Calculated properties

Ti₂N (space group P4₂/mnm), boron trapped by the titanium vacancy by r²SCAN+rVV10 on rescaled r²SCAN geometries (remark: not checked against measurements) -> base-10 logarithm of the number of vacancies per host atom needed to bind half of the boron atoms at 100 °C -4.3, base-10 logarithm of the number of vacancies per host atom needed to bind half of the boron atoms at 400 °C -2.4, base-10 logarithm of the number of vacancies per host atom needed to bind half of the boron atoms at 800 °C -1.5
amorphous In-Ga-Zn oxide (In:Ga:Zn = 1:3:6), Zn atom (bonded to 4 O; 2.62 Å from the defect) at interstitial H (charge -1; as a hydroxyl; nearest metals Zn at 2.6 Å, Zn at 2.6 Å, Zn at 2.6 Å, Ga at 2.7 Å and Zn at 2.7 Å) by LAK on r²SCAN geometries (remark: such values missed their lab check; a learned potential made the glass; metals trap two of the electrons, and in HSE06 such forms are almost never as stable as charge +1; includes a lasting rearrangement of the glass) -> QCC C_Q for Zn-67 -24.0 MHz
Al₃YN₄ (space group Cm), Pt-for-Y substitution (PtY), ordered alloy by DD-RSH-CAM (remark: a charge may not be stable; the carriers may be the host's own) -> highest stable charge q 3 e
atomic H coadsorbed with a pre-existing Nb adlayer (16.9 atoms nm⁻²) on Si-terminated NbSi₂(101̄2), A = 1.53 nm² by rev-vdW-DF2 (remark: this method missed its lab check on clean surfaces; the surface itself rearranges; the layer rearranges into a lower form than its reference; an adsorbed state may be short-lived; the layer is metastable) -> formation energy w.r.t. H₂ gas -0.92 eV, ΔΔE_ads vs. clean surface (positive = weaker binding) -0.47 eV
gaseous Ga(EtCp)Me, name: (ethylcyclopentadienyl)(methyl)gallium by G0W0@ωB97X-D3(BJ)//ωB97X-D3(BJ) (remark: not checked against measurements) -> binding energy of the occupied level numbered 7 from the HOMO, degenerate sets counted once 12.1 eV, binding energy of the occupied level numbered 8 from the HOMO, degenerate sets counted once 12.3 eV, binding energy of the occupied level numbered 9 from the HOMO, degenerate sets counted once 12.9 eV, binding energy of the occupied level numbered 10 from the HOMO, degenerate sets counted once 13.2 eV, binding energy of the occupied level numbered 11 from the HOMO, degenerate sets counted once 13.9 eV, binding energy of the occupied level numbered 12 from the HOMO, degenerate sets counted once 14.1 eV
β-Ga₂O₃ (space group C2/m), Mo-for-Ga substitution (MoGa), tetrahedral Ga site, charge +1, 2 unpaired electrons, no free-carrier scattering, 1e20 defects/cm³, 300 K, relaxation-time approximation by HSE06 (partly with r²SCAN force constants) + T-matrix and Boltzmann transport (remark: the same calculation in r2SCAN missed its lab check on dopants that give free carriers; the defect's scattering is probably a little low; leaves out scattering by the defect's spin or reorientation) -> frequency at which the cumulative κL reaches 50% of its total 2.4 THz, phonon MFP Λ at κ_cum/κL = 50% 31 nm
SiH₄* ⟶ SiH₃* + H* on a 3.4 nm⁻² EtCp-precovered, Si-terminated CoSi₂(111) surface, A = 1.49 nm² by RPBE//rev-vdW-DF2 (remark: the layer has a lower arrangement that the search missed; the barrier may be too high, as the path starts above the reactants' lowest state; DFT didn't follow the whole path) -> saddle-point energy with respect to the gaseous reactant 1.09 eV
wurtzite GaN, Fe–As complex (FeGa–AsN), charge +2, spin 5/2, about Cs symmetry, nucleus: Ga with 4 N at 1.95 to 1.96 Å, 5.81 Å from the atom with the most spin by HSE06 (remark: a state with opposed spins is lower; not HSE06's ground state; the isotropic part lacks core polarization) -> ⁶⁹Ga isotropic hyperfine coupling -4.76 MHz, dipolar hyperfine coupling T(⁶⁹Ga) (A∥ = A_iso + 2T) 0.19 MHz